| compound | case | theory | remark | fraction of the mode's kinetic energy on a P atom 1.42 Å from the defect's H atom | largest single-atom fractional contribution to the kinetic energy of the mode among 4 nearby phosphorus atoms | normalized kinetic energy distribution (KED) weight of the P atom contributing 2nd most to the mode out of 4 nearby | mode kinetic energy fraction on the 3rd-largest contributor of 4 nearby P atoms | fractional contribution of a nearby phosphorus atom to the kinetic energy of the mode (4th highest of 4 such contributions) |
|---|---|---|---|---|---|---|---|---|
| ZB indium monophosphide | P-on-In antisite adjacent to interstitial H, charge +1, C3v symmetry, local vibrational mode: the 5th highest of 9 found about its light atoms, mostly of atoms other than the defect's H and P, 2-fold degenerate | r²SCAN | further local modes may be missing; may lie within the host's longitudinal optical band | 0.44 | 0.04 | 0.04 | 0.04 | 0.04 |